(OH + H)/Si(100)-(2×1) at one pair per dimer with all OH along the same edge of the row, reaction O-H* + ZrCl4 → O-ZrCl3* + HCl (first ligand exchange), periodic cell with a 1.18 nm² cross section by RPBE//r2SCAN+rVV10 (remark: not checked against measurements) → ΔE_ads of the pre-reaction complex (negative when bound) 0.20 eV, reaction energy with reactants and products at infinite separation 0.15 eV, ΔE_rxn from separated reactants to products still adsorbed on the surface 0.51 eV, desorption energy of the gaseous byproduct -0.36 eV